a (101)-oriented Mg3 Sr4 surface [I4/mmm] (d_slab = 8.1 Å) was studied in vdW-DF3-opt2, where its electron work function equals 2.78 eV. a (010)-oriented Al3 La3 Si1 surface [Imm2] (d_slab = 4.4 Å) was studied in r²SCAN+SOC, where its electron work function equals 3.11 eV.